Calculations on polar orthorhombic (Pca21) Hf0.5Zr0.5O2 with Ti on 6.25% of the cation sites ((001) film at -1% biaxial strain, one quasi-random Hf15Zr15Ti2O64 cell) with r2SCAN+rVV10 yield a mean Born effective charge of Ti of 5.21 e, a mean Born effective charge of Hf of 5.27 e, a mean Born effective charge of Zr of 5.36 e and a mean Born effective charge of O of -2.65 e.
With r2SCAN+rVV10, we obtain for monoclinic ZrO$_2$, space group P21/c, with Ti substituted on 12.5% of the cation sublattice (coherent with the (111) plane of the polar phase at +2% biaxial strain, in its own most stable orientation, one SQS supercell (Zr$_{28}$Ti$_4$O$_{64}$)) a mean Born effective charge of Ti of 5.24 e, a mean Born effective charge of Zr of 5.37 e and a mean Born effective charge of O of -2.68 e.
With r2SCAN+rVV10, we obtain for P42/nmc tetragonal HfO$_2$ containing 6.25% titanium on the metal sites (coherent with the (111) plane of the polar phase at -3% biaxial strain, in its own most stable orientation, one SQS supercell (Hf$_{30}$Ti$_2$O$_{64}$)) (remark: the tetragonal cell is distorted, and is tetragonal only on average) a mean Born effective charge of Ti of 5.08 e, a mean Born effective charge of Hf of 5.12 e and a mean Born effective charge of O of -2.56 e.
With r2SCAN+rVV10, we obtain for titanium-doped ZrO$_2$ in the polar Pca2_1 phase, Ti on 9.38% of cation sites (zero pressure, one Zr$_{29}$Ti$_3$O$_{64}$ SQS) a mean Born effective charge of Ti of 5.35 e, a mean Born effective charge of Zr of 5.41 e and a mean Born effective charge of O of -2.70 e.